First-principles data

1. InNiSn (F-43m), neutral In-on-Ni antisite, 24-atom cell, from the pure elements: LDA ΔE_f 2.07 eV